Calculated properties

According to r2SCAN, skutterudite Ir₂Se₃Sn₃ has a rms displacement at 298 K (Sn, c) of 0.076 Å, a rms displacement at 298 K (Sn, perpendicular to c) of 0.076 Å, a rms displacement at 298 K (Ir, c) of 0.059 Å, a rms displacement at 298 K (Ir, perpendicular to c) of 0.061 Å, a rms displacement at 298 K (Se, c) of 0.071 Å and a rms displacement at 298 K (Se, perpendicular to c) of 0.071 Å.

According to r2SCAN+U, F₄MgMn (#14) has a rms displacement at 298 K (Mg, a) of 0.082 Å, a rms displacement at 298 K (Mg, b) of 0.086 Å, a rms displacement at 298 K (Mg, c) of 0.084 Å, a rms displacement at 298 K (Mn, a) of 0.093 Å, a rms displacement at 298 K (Mn, b) of 0.092 Å and a rms displacement at 298 K (Mn, c) of 0.090 Å.

According to r2SCAN+U, LaMo₂O₈Sr (#82) has a rms displacement at 298 K (Sr, c) of 0.085 Å, a rms displacement at 298 K (Sr, perpendicular to c) of 0.084 Å, a rms displacement at 298 K (La, c) of 0.077 Å, a rms displacement at 298 K (La, perpendicular to c) of 0.079 Å, a rms displacement at 298 K (Mo, c) of 0.100 Å and a rms displacement at 298 K (Mo, perpendicular to c) of 0.072 Å.

At the r2SCAN level, Zn2GaTaN4 (Pmn21) shows a rms displacement at 298 K (Zn, a) of 0.077 Å, a rms displacement at 298 K (Zn, b) of 0.073 Å, a rms displacement at 298 K (Zn, c) of 0.077 Å, a rms displacement at 298 K (Ga, a) of 0.062 Å, a rms displacement at 298 K (Ga, b) of 0.066 Å and a rms displacement at 298 K (Ga, c) of 0.068 Å.

At the r2SCAN+U level, cobalt niobate (#60) shows a rms displacement at 298 K (Co, a) of 0.078 Å, a rms displacement at 298 K (Co, b) of 0.074 Å, a rms displacement at 298 K (Co, c) of 0.068 Å, a rms displacement at 298 K (Nb, a) of 0.063 Å, a rms displacement at 298 K (Nb, b) of 0.063 Å and a rms displacement at 298 K (Nb, c) of 0.059 Å.

According to r2SCAN, LiSi2N3 (Cmc21) has a rms displacement at 298 K (Li, a) of 0.099 Å, a rms displacement at 298 K (Li, b) of 0.094 Å, a rms displacement at 298 K (Li, c) of 0.111 Å, a rms displacement at 298 K (Si, a) of 0.052 Å, a rms displacement at 298 K (Si, b) of 0.051 Å and a rms displacement at 298 K (Si, c) of 0.050 Å.

At the r2SCAN+rVV10 level, C₈H₆O₆Pb (#2) shows a rms displacement at 298 K (Pb, a) of 0.145 Å, a rms displacement at 298 K (Pb, b) of 0.103 Å, a rms displacement at 298 K (Pb, c) of 0.104 Å, a rms displacement at 298 K (H, a) of 0.212 Å, a rms displacement at 298 K (H, b) of 0.154 Å and a rms displacement at 298 K (H, c) of 0.154 Å.

At the r2SCAN+U level, CrGaO₄Zn (#74) shows a rms displacement at 298 K (Cr, a) of 0.057 Å, a rms displacement at 298 K (Cr, b) of 0.055 Å, a rms displacement at 298 K (Cr, c) of 0.056 Å, a rms displacement at 298 K (O, a) of 0.066 Å, a rms displacement at 298 K (O, b) of 0.066 Å and a rms displacement at 298 K (O, c) of 0.066 Å.

According to r2SCAN, LaOSe₂Te (#129) has a rms displacement at 298 K (La, c) of 0.103 Å, a rms displacement at 298 K (La, perpendicular to c) of 0.077 Å, a rms displacement at 298 K (O, c) of 0.107 Å, a rms displacement at 298 K (O, perpendicular to c) of 0.083 Å, a rms displacement at 298 K (Te, c) of 0.100 Å and a rms displacement at 298 K (Te, perpendicular to c) of 0.099 Å.

At the r2SCAN+rVV10 level, MnPS3 (C2/m) shows a rms displacement at 298 K (Mn, a) of 0.108 Å, a rms displacement at 298 K (Mn, b) of 0.107 Å, a rms displacement at 298 K (Mn, c) of 0.149 Å, a rms displacement at 298 K (P, a) of 0.084 Å, a rms displacement at 298 K (P, b) of 0.085 Å and a rms displacement at 298 K (P, c) of 0.111 Å.

According to r2SCAN+U, MnNiO₆Ti₂ (#146) has a rms displacement at 298 K (Ni, c) of 0.068 Å, a rms displacement at 298 K (Ni, perpendicular to c) of 0.066 Å, a rms displacement at 298 K (Mn, c) of 0.077 Å, a rms displacement at 298 K (Mn, perpendicular to c) of 0.073 Å, a rms displacement at 298 K (Ti, c) of 0.064 Å and a rms displacement at 298 K (Ti, perpendicular to c) of 0.062 Å.

According to r2SCAN, LaInO3 (P63cm) has a rms displacement at 298 K (La, c) of 0.085 Å, a rms displacement at 298 K (La, perpendicular to c) of 0.064 Å, a rms displacement at 298 K (In, c) of 0.061 Å, a rms displacement at 298 K (In, perpendicular to c) of 0.074 Å, a rms displacement at 298 K (O, c) of 0.084 Å and a rms displacement at 298 K (O, perpendicular to c) of 0.084 Å.

At the r2SCAN level, LiBr·H₂O (#63) shows a rms displacement at 298 K (Li, a) of 0.226 Å, a rms displacement at 298 K (Li, b) of 0.172 Å, a rms displacement at 298 K (Li, c) of 0.171 Å, a rms displacement at 298 K (O, a) of 0.138 Å, a rms displacement at 298 K (O, b) of 0.141 Å and a rms displacement at 298 K (O, c) of 0.134 Å.

According to r2SCAN, S₂Sc₄Se (#166) has a rms displacement at 298 K (Sc, c) of 0.083 Å, a rms displacement at 298 K (Sc, perpendicular to c) of 0.089 Å, a rms displacement at 298 K (Se, c) of 0.076 Å, a rms displacement at 298 K (Se, perpendicular to c) of 0.078 Å, a rms displacement at 298 K (S, c) of 0.085 Å and a rms displacement at 298 K (S, perpendicular to c) of 0.078 Å.

According to r2SCAN, B₂GaO₆Sc (#148) has a rms displacement at 298 K (O, c) of 0.079 Å and a rms displacement at 298 K (O, perpendicular to c) of 0.065 Å.

At the r2SCAN level, AlNa₃P₂ (#72) shows a rms displacement at 298 K (Na, a) of 0.158 Å, a rms displacement at 298 K (Na, b) of 0.158 Å, a rms displacement at 298 K (Na, c) of 0.184 Å, a rms displacement at 298 K (Al, a) of 0.103 Å, a rms displacement at 298 K (Al, b) of 0.100 Å and a rms displacement at 298 K (Al, c) of 0.096 Å.